DFT-HSE06 run on IrGe2 (space group Fm-3m), (110) surface, 8.4 Å film (remark: doubtful: it includes the strain energy of another functional's geometry) finished: E_surf = 1.18 J/m^2
DFT-PBEsol run on BaPtAuAs2 (space group P4/nmm), neutral Pt-on-As antisite (5-fold site), 30-atom cell, from the pure elements finished: energy of formation = 1.54 eV
DFT-HSE06 run on Mn2Ta2O7 (space group C2/m, no. 12) (remark: not the ground state) finished: unit-cell edge length a = 6.572 Å, b-axis lattice constant = 9.109 Å, length of lattice vector c = 5.383 Å, density = 6.120 g/cm^3, mean nearest-neighbor separation = 1.905 Å, cell angle beta (conventional cell) = 100.6 °
DFT-r2SCAN run on SrSn4 (space group C2/c) finished: near-Fermi-level density of states (DOS, window half-width ≈ 0.4 eV) = 0.449 states/eV per atom
AM05 run on Sr2Pt2In (space group C2/c), (100) surface, 19.9 Å film finished: near-Fermi-level density of states (DOS, window half-width ≈ 0.2 eV) = 0.472 states/eV per atom
DFT-PBEsol run on Fe5B2Si (space group Fmmm, no. 69) finished: near-Fermi-level density of states (DOS, window half-width ≈ 0.4 eV) = 0.912 states/eV per atom, near-EF spin polarization = -40.14 %, max. atomic spin moment ms = 1.867 μB
TM run on Ag2HgSnSe2Te2 (space group C2, no. 5), Cu substitutional on Ag, on 1 of 8 sublattice sites (remark: doubtful: it includes the strain energy of another functional's geometry) finished: substitution energy E_sub = -0.11 eV
DFT-HSE06 run on NbMo3Al4 (space group I4mm, no. 107) finished: near-Fermi-level density of states (DOS, window half-width ≈ 0.4 eV) = 0.475 states/eV per atom, Hill-averaged shear modulus GH = 93.79 GPa, Young's modulus (Voigt–Reuss–Hill average) = 238.1 GPa, highest Gamma-point phonon wavenumber of the calculated cell = 363.8 cm-1, energy of mixing ΔE_mix (reference states: MoAl and NbAl, both in space group P4/nmm) = 18.00 meV per atom, isotropic Poisson ratio (VRH) = 0.270
DFT-PBEsol run on n = 3 Ruddlesden–Popper Sr4Ti3O10, Y substitutional on Sr (9-fold site), 25% Y-doped (remark: doubtful) finished: net magnetic moment of the simulation cell (spin only) = 0.200 μB, max. atomic spin moment ms = 0.062 μB
DFT-r2SCAN run on MgZr2 (space group C2/m) finished: minimum interatomic distance = 3.079 Å
optB88-vdW run on Na3Ba3As2Bi, thin (10-10)-oriented layer, thickness ≈ 7 Å, indices referred to the ordered cell finished: E_vac − E_VBM = 2.39 eV
DFT-PBEsol run on L12 Pt3In (space group Pm-3m, no. 221), Cd substitutional on Pt, on 1 of 24 sublattice sites finished: substitution energy E_sub = -0.12 eV
DFT-r2SCAN run on LaBiO2Se (010) surface (space group P21/m, no. 11), 4.1 Å thick finished: E_surf = 0.53 J/m^2
DFT-HSE06 run on PdAgZn2 (110) surface (space group Fm-3m, no. 225), 10.8 Å thick finished: work function φ = 4.50 eV
DFT-r2SCAN run on CaMnRhP2 (100) surface (space group I-4m2, no. 119), 7.9 Å thick (remark: doubtful) finished: work function φ = 3.95 eV
DFT-r2SCAN run on Ta3WC3 (space group R3m), (11-20) surface, 4.6 Å film finished: mean nearest-neighbor separation = 2.048 Å, film thickness t from the outermost nuclear positions = 3.131 Å, minimum interatomic distance = 1.986 Å